{"formula": "β-Si3N4(0001) surface with 6.0 NH2/nm² and 6.0 NH/nm²", "case": "reaction N-H* + In(acac)3 → N-In(acac)2* + Hacac (first ligand exchange), 1.50 nm² supercell", "xc": "HSE06-D3(BJ)//r2SCAN+rVV10 with a ωB97M-V cluster correction", "remark": "r2SCAN+rVV10 missed its lab check on barriers; a higher saddle may lie on the way; no saddle was found", "activation energy from the adsorbed state [eV]": 1.81, "overall Ea (max. rise from any state to a later state, incl. desorption) [eV]": 1.81}